Simulation summary

1. ordered Si₀.₅Ge₀.₅ in Pmmn, No. 59, bismuth on the silicon site, sublattice concentration 1/16: HSE06 substitution energy E_sub 1.6 eV
2. ScZrSnC in P63mc, (11-20) surface, 6.7 Å film: r2SCAN calculated band gap E_g 0.0 eV
3. ordered Mg₁.₅Zn₀.₅SnO₄ in Imm2, No. 44, neutral oxygen vacancy (next to 1 Mg, 2 Sn and 1 Zn), 28-site supercell: r2SCAN mean outward relaxation of the nearest neighbours around the defect 0.027 angstrom, largest displacement of a host atom 0.190 angstrom
4. PbSi₅Ge₆ in P3m1, No. 156, arsenic on the germanium site (site 2 of 6), sublattice concentration 1/18: r2SCAN a 3.980 angstrom, lattice parameter c 20.00 angstrom, mean dopant-site bond length (CN = 4) 2.603 angstrom, relative change in volume per atom 0.312 %
5. Ti3Cu2Ga in P4/mmm, (110) surface, 3.9 Å film: r2SCAN specific surface energy 1.8 J m⁻²
6. Ga₆AlSb₇ in Imm2, No. 44, indium on the gallium site (site 2 of 3), sublattice concentration 1/12: LDA (remark: doubtful: it includes the strain energy of another functional's geometry) substitution energy E_sub 0.2 eV
7. ZnGa₂Po₂Te₂ in C2, No. 5: PET-MAD-S 1.6 (machine-learned potential) average volume per atom 32 Å3/atom
8. CsLiTlBi in R3m, No. 160, (112̄0) facet, thickness t = 9.8 Å: HSE06 EA 2.4 eV